Compound, Case, Theory, Remark, Result
F interstitial in amorphous In-Ga-Zn-O (In:Ga:Zn = 2:3:1), mean value over the sites, HSE06 + transition-state theory with r²SCAN prefactors, a learned potential made the glass; not checked against measurements; a lower hop is often missed; one hop doesn't show how mobile it is, "log10 of the F hopping rate in s⁻¹ over the lowest barrier, charge state -1, at 100 °C -2.0; log10 of the F hopping rate in s⁻¹ over the lowest barrier, charge state -1, at 250 °C 2.3; log10 of the F hopping rate in s⁻¹ over the lowest barrier, charge state -1, at 400 °C 4.6"
O interstitial in amorphous In-Ga-O (In:Ga = 3:1), mean value over the sites, HSE06 + transition-state theory with r²SCAN prefactors, a learned potential made the glass; not checked against measurements; it may sooner change its charge at most sites; a lower hop is often missed, "log10 of the lowest-barrier hop rate per second, charge 0, O-O bond passing to another pair of O, at 100 °C -5.9; log10 of the lowest-barrier hop rate per second, charge 0, O-O bond passing to another pair of O, at 250 °C -0.4; log10 of the lowest-barrier hop rate per second, charge 0, O-O bond passing to another pair of O, at 400 °C 2.7"